Task: estimate the DFT-r2SCAN result for hexagonal Pd2 Si1 (space group P-62m).
Answer: ΔEf -0.69 eV atom⁻¹
Experiment gives it a formation enthalpy of -240 kJ/mol (298 K).

Q: What does DFT-r2SCAN give for an O atom (bonded to 2 In, 1 Ga and 1 Zn; 3.32 Å from the defect) at interstitial H (charge -1; as a hydroxyl; nearest metals Zn at 2.6 Å, Zn at 2.7 Å, In at 2.7 Å, In at 2.9 Å and Zn at 3.4 Å) in InGaZnO4 with an amorphous structure (remark: such values missed their lab check; a learned potential made the glass; it may ionize in a larger cell; metals trap two of the electrons, and in HSE06 such forms are almost never as stable as charge +1)?
A: The C_Q (e²qQ/h) of ¹⁷O is 1.44 MHz and the asymmetry ηQ of the quadrupole coupling tensor is 0.78.

Q: What does r2SCAN on r2SCAN+rVV10 geometries give for a surface Mo atom (bonded to 10 Mo, and to S of the adsorbate; level with the adsorbate-free surface's top heavy atom; one of 3 alike) beside reacted SOCl2 (split into S (on Mo), O (on Mo) and 2 × Cl (on Mo)) on pristine molybdenum (110) substrate (θ = 0.89 nm⁻²) (remark: other products may be lower)?
A: The Mo Bader charge (ground state) is 0.15 e, the Q_Bader of Mo (final state, incl. core-hole charge) is -0.30 e and the range of initial-state Mo 3d5/2 core-level shifts among like atoms (max − min) is 0.13 eV.

Task: estimate the RPBE//rev-vdW-DF2 result for the reaction AlClI3* → AlClI2* + I* on Al-terminated Al3Ti(110) (remark: a bond is so stretched that an adsorbate may be little more than its pieces; further bonds break past the saddle).
Answer: intrinsic activation energy of the surface step, from the adsorbed reactant 0.00 eV

Q: What does r2SCAN on r2SCAN+rVV10 geometries give for the reaction B-N + NH3 → B-NH2 + H-N of one molecule with one B-N bond in a-SiBCN (8 at.% H, Si28B24N54C8H10 supercell) (at one 1.51 Å bond selected for low product energy, attacked B coordinated by 3 N, leaving N by 1 B and 2 Si, its other bonds at 96° and 105° to the breaking bond) (remark: barely checked against measurements; the glass is a bond-switching model; other bonds change too; this glass's gap and easiest reactions may be those of defects; probably about 0.2 eV too low, to judge by coupled cluster on molecules; the search may have missed a lower form)?
A: The reaction barrier measured from the free molecule and the empty glass is 6.69 eV and the reaction barrier measured from the molecule's most stable state beside the bond is 7.08 eV.

Task: estimate the harmonic transition-state theory on RPBE//rev-vdW-DF2 result for RuF4(a) → RuF3(a) + F(a) on the (110) face of CsCl-prototype RuSi terminated by both Ru and Si (remark: the barrier may be too low, as DFT didn't follow the whole path; the barrier may be far too high, as the path may not begin at the reactant's lowest pose).
Answer: log10 of the forward rate constant in s⁻¹ at 200 °C 6.6, log10 of the forward rate constant in s⁻¹ at 300 °C 7.8, log10 of the forward rate constant in s⁻¹ at 400 °C 8.7 and 300 °C reverse rate constant per site at unit coverages, log10(k/s⁻¹) 0.1

Task: estimate the HSE06 ΔSCF on r2SCAN+rVV10 geometries result for a Cl atom (bonded to Al of the surface; accepting an H bond from F) of reacted HCl (split into Cl (on Al) and H (on F)) on AlN(0001) with 75% F coverage relative to the top-layer Al sites (θ = 1.00 nm⁻²) (remark: its lab check passed, but had no case like this; the slab has an unscreened polarization field; the slab's own field lowers the top's lines by roughly 0.55 eV against the substrate's; other products may be lower).
Answer: Cl 2p3/2 core-electron binding energy (CEBE) from the adsorbate-free substrate's vacuum level on a scale anchored to one measured line 205.68 eV

Task: estimate the r2SCAN+rVV10 result for the etch step *ZrF4 + *O + HF(g) + HF(g) → *ZrF4-F + *O-H + HF(g) (HF splitting its H-F bond over ZrF4 and O, with a second HF as the proton's relay) on fluorinated monoclinic ZrO2(-111), with 18.0 F per nm² (at a site with one Zr that starts bonded to O at 1.97, O at 1.99, O at 2.24, F at 2.02, F at 2.07, F at 2.16 and F at 2.36 Å, 1.33 nm² cell) (remark: the surface is metastable, as it has a lower form).
Answer: final-state length of the newly formed Zr–F bond 1.96 Å and final-state length of the newly formed O–H bond 1.00 Å

Q: What does DFT-HSE06 give for La_Al in an amorphous-Al2O3 stack between Mo(110) electrodes carrying 6.2×10¹⁴ additional O per cm² (N = 8.9×10¹³ cm⁻², a-Al2O3 site coordinated to 5 O, 5.5 Å from the electrode's outermost plane at interface 1) (remark: one site in one model; the defect moves or rebonds away from this site; another charge is nearly as low)?
A: The change in the electrode's Bader electron count caused by the defect is -0.20, the shortest bond length of the La atom, to O is 2.28 Å and the atoms-in-molecules (AIM) net charge on the lanthanum atom is 2.28 e.

Q: What does DFT-r2SCAN give for an O atom (bonded to 3 Ga; 3.76 Å from the defect) at an O vacancy holding two H (charge +2; as one H on metal and a hydroxyl; the missing O was bonded to 2 Ga and 2 Zn; nearest metals Ga at 1.8 Å, Zn at 2.2 Å, Ga at 2.3 Å, Zn at 2.5 Å and Ga at 3.2 Å) in gallium zinc oxide (amorphous, 5 Ga per 1 Zn) (remark: such values missed their lab check; a learned potential made the glass)?
A: The C_Q (e²qQ/h) of ¹⁷O is 4.27 MHz and the asymmetry ηQ of the quadrupole coupling tensor is 0.82.

Task: estimate the DFT-r2SCAN result for model 2 of the a-SiO2/a-InGaZnO4 interface with a nearby O vacancy and added S (1.7 angstroms inside the SiO2 (amorphous) from interface 1) (remark: one site in one model; the same calculation in HSE06 missed its lab check).
Answer: thermodynamic transition level ε(+2/0) relative to the valence band maximum of amorphous InGaZnO4 0.58 eV

Task: estimate the DFT-PBEsol result for layered hexagonal phase of AlN with an yttrium cation fraction of 50%, constrained to stay flat (relaxed lattice parameters and positions (zero stress), one Al24Y24N48 SQS, no configurational averaging) (remark: not checked against measurements).
Answer: a 3.641 Å and unit-cell dimension along the c axis 4.655 Å

Task: estimate the HSE06 on r2SCAN geometries result for an O atom (bonded to 3 In and 1 Ga at 2.04 to 2.36 Å) in amorphous mixed oxide of indium, gallium and zinc in the atomic proportions 2:2:1 (defect-free, melt-quenched sample 6) (remark: such values missed their lab check; a learned potential made the glass).
Answer: C_Q (e²qQ/h) of ¹⁷O 3.03 MHz

Task: estimate the ωB97M-V//ωB97X-D3(BJ) result for the gas-phase fragmentation pathway [CdBr]⁺ → [Br]⁺ + Cd (remark: not checked against measurements).
Answer: 0 K dissociation energy 4.85 eV

Q: What does DFT-HSE06 give for a substitutional C impurity at the Si site in low quartz (SiO2) (charge +1, spin 1/2, about C1 symmetry, nucleus: Si with 4 O at 1.61 to 1.62 Å, 4.15 Å from the atom with the most spin) (remark: the isotropic part lacks core polarization)?
A: The ²⁹Si principal hyperfine coupling constant (smallest in magnitude) is -0.45 MHz, the ²⁹Si A-tensor principal component of second-largest magnitude is -0.46 MHz and the largest-magnitude principal value of the ²⁹Si hyperfine tensor is -1.50 MHz.

Q: What does r2SCAN+rVV10 give for charge-compensated La-doped tetragonal Hf0.5Zr0.5O2 (P42/nmc) with La on 12.5% of cation sites and vacancies on 3.12% of O sites (film constrained in plane to the (001) net of the polar phase, biaxially strained by +2%, own lowest-energy orientation, alloy modeled by one Hf14Zr14La4O62 SQS) (remark: not checked against measurements; the tetragonal cell is distorted, and is tetragonal only on average)?
A: The smallest pseudocubic lattice constant is 5.096 Å, the intermediate pseudocubic lattice constant is 5.214 Å and the longest pseudocubic lattice parameter is 5.393 Å.

Q: What does HSE06-D3(BJ)//r2SCAN+rVV10 give for the reaction Hf(CH3)3* + Cl* → Hf vacancy + HfCl(CH3)3(g) at a top Hf atom (originally bonded to 4 O and 3 Cl) on chlorinated m-HfO2(-111) with 9.2 Cl/nm² (1.31 nm² slab cell) (remark: not checked against measurements; includes the strain of a crowded layer; may include a rearrangement of the surface)?
A: The energy change on desorption of the etch product is 1.79 eV.

Q: What does r2SCAN on HSE06 geometries give for As on Si's site next to a vacancy of Si in 4H-SiC (space group P63mc) (4H polytype, charge -2, spin 1/2, on the quasi-cubic site of Si and the quasi-cubic site of Si, about C1 symmetry, nucleus: C with 3 Si at 1.83 to 1.84 Å, with the most spin) (remark: in a test radical the isotropic part was over 25% off the all-electron value)?
A: The A_iso(¹³C) is 153 MHz and the ¹³C anisotropic hyperfine parameter b (A∥ = a + 2b) is 58.4 MHz.

Q: What does r2SCAN+rVV10 give for the 180° domain wall on (11-20) in wurtzite Zn0.833Cd0.167O (the armchair inversion boundary, one random arrangement of 240 sites) (remark: not checked against measurements)?
A: The domain wall energy density is 195 mJ/m² and the mean Eb for domain wall motion by one step, wall kept flat is 133 mJ/m².

Q: What does HSE06 on r2SCAN geometries give for a Ga atom (bonded to 4 O; 3.66 Å from the defect) at an O vacancy holding one H (charge -1; as H on metal; the missing O was bonded to 1 In, 1 Ga and 2 Zn; nearest metals Ga at 1.5 Å, Zn at 1.9 Å, Zn at 2.6 Å, In at 2.7 Å and Ga at 3.6 Å) in amorphous mixed oxide of indium, gallium and zinc in the atomic proportions 1:3:2 (remark: such values missed their lab check; a learned potential made the glass; it may ionize in a larger cell; metals trap two of the electrons, and in HSE06 such forms are almost never as stable as charge +1)?
A: The C_Q (e²qQ/h) of ⁷¹Ga is -20.0 MHz.

Task: estimate the DFT-HSE06 result for interstitial Na in rutile SnO2 (space group P42/mnm) (with the pure elements as reservoirs) (remark: a lower state may be missing; not checked against measurements).
Answer: energy of defect formation with the Fermi level at the gap centre -0.56 eV, lowest-formation-energy charge state at midgap 1 e and formation energy (charge +1, Fermi level at VBM) -1.99 eV

Q: What does ωB97M-V//ωB97X-D3(BJ) give for the gas-phase dissociation Ta(NEt)H3⁻ → TaH3 + NEt⁻ (remark: not checked against measurements)?
A: The 0 K dissociation energy is 6.98 eV.

Task: estimate the HSE06 on r2SCAN geometries result for an O atom (neighbours Zn at 1.91 Å (which has 3 O), Zn at 1.93 Å (4 O), Zn at 2.00 Å (4 O), Zn at 2.01 Å (3 O); 3.84 Å from the defect) at an O vacancy holding one H (charge 0; as H on metal; the missing O was bonded to 1 Ga and 3 Zn; nearest metals Zn at 1.8 Å, Ga at 1.9 Å, Zn at 2.2 Å, Zn at 2.7 Å and Zn at 3.5 Å) in amorphous mixed oxide of indium, gallium and zinc in the atomic proportions 1:3:6 (remark: a learned potential made the glass; it may ionize in a larger cell; this form is never the stable one in HSE06).
Answer: Ns↑ − Ns↓ in the atom's PAW sphere 0.011 electrons and α minus β p-electron population in the atom's PAW sphere 0.060 electrons

Task: estimate the optB88-vdW//rev-vdW-DF2 result for MoH(NH3)Cp2 adsorbed on Mo/N-terminated β-Mo2N(001) (remark: the same calculation in rev-vdW-DF2 missed its lab check).
Answer: energy of formation from Mo(s), CH4(g), NH3(g) and H2(g) 8.04 eV

Task: estimate the ωB97M-V//ωB97X-D3(BJ) result for the gas-phase dissociative electron attachment e⁻ + ZnMe(dmae) → ZnMe⁻ + dmae (dmae: 2-dimethylaminoethoxo) (remark: not checked against measurements).
Answer: Eth (thermochemical, 0 K) 3.39 eV

Task: estimate the RPBE ΔSCF on r2SCAN+rVV10 geometries result for a surface Ti atom (bonded to 8 Si, and to N of the adsorbate; level with the adsorbate-free surface's top heavy atom) beside intact adsorbed pyridine on bare C54-TiSi2(001) (coverage 0.64 per nm²) (remark: its lab check passed, but had no case like this; the thin slab distorts; the surface is metastable, as it has a lower form; its calibration, in a metal, may not carry over).
Answer: Fermi-referenced Ti 2p3/2 XPS binding energy calibrated to a single measured peak 453.94 eV

Task: estimate the DFT-HSE06 result for an N dangling bond (backed by two Si) with S in place of the N near the interface of Si3N4 on Si(001) (0.6 angstroms inside the Si3N4 (amorphous) from interface 2) (remark: one site in one model; not checked against measurements).
Answer: passivation reaction energy (negative if exothermic) exchanging atoms with orthorhombic S8 and N2 molecules (Fermi level at mid-gap of Si) 0.87 eV

Task: estimate the r2SCAN ΔSCF on r2SCAN+rVV10 geometries result for an S atom (in C4H9S; bonded to C, and to 3 Ru of the surface) of reacted BuSH (split into C4H9S (on Ru) and H (on Ru)) on pristine ruthenium (0001) substrate (θ = 0.99 nm⁻²) (remark: not checked against measurements; other products may be lower).
Answer: core-level S 2p3/2 binding-energy shift (relative to S bonded to H and C in gaseous BuSH, after adding the adsorbate-free surface's work function) -1.24 eV, initial-state part of the S 2p3/2 shift (relative to S bonded to H and C in gaseous BuSH, after adding the adsorbate-free surface's work function) 2.47 eV and final-state (screening) part of the S 2p3/2 shift (relative to S bonded to H and C in gaseous BuSH, after adding the adsorbate-free surface's work function) -3.71 eV

Q: What does DFT-HSE06 give for a substitutional Cl atom in trigonal Te (space group P3121) (remark: an unsure finite-size correction; spin-orbit coupling matters here, and is left out; a charge may not be stable; this method missed its lab check)?
A: The (+1/0) CTL above the VBM is 0.38 eV, the (+1/0) CTL below the CBM is 0.34 eV, the (0/-1) CTL above the VBM is 0.46 eV and the (0/-1) CTL below the CBM is 0.27 eV.

Q: What does r2SCAN+rVV10//rev-vdW-DF2 give for the elementary step AlH3* + NiCl2* → AlH3Cl* + NiCl* on Al/Ni-terminated NiAl(110) (remark: the same calculation in rev-vdW-DF2 missed its lab check; the saddle has no imaginary mode on a rigid slab; close to its periodic image, so may depend on the cell's size; the saddle is only one stage's, and another may be higher; DFT didn't follow the whole path)?
A: The activation energy Ea (reference: reactants adsorbed separately) is 0.11 eV.

Task: estimate the r2SCAN+rVV10 result for O2(ads) on a-Al2O3, OH site density 7.2 /nm² (molecularly adsorbed at 0.90 per nm²) (remark: one small patch, and a learned potential made the glass; the surface is metastable, as it has a lower form).
Answer: energy cost of deforming the surface to its adsorbed geometry 0.01 eV, ΔE_def of the adsorbate 0.00 eV, ΔE_int of the deformed adsorbate and slab -0.23 eV, non-local dispersion part of the adsorption energy -0.15 eV, change in zero-point energy upon adsorption 0.02 eV and largest harmonic wavenumber of the adsorbed species 1614 cm^-1

Task: estimate the DFT-HSE06 result for interstitial Ag in wurtzite GaN (total magnetic moment 1 μB for q = +2 and 0 μB for q = +1).
Answer: mass-weighted atomic displacement between the relaxed +2 and +1 charge states 2.05 amu^½ Å and largest atomic displacement between the +2 and +1 charge states 0.13 Å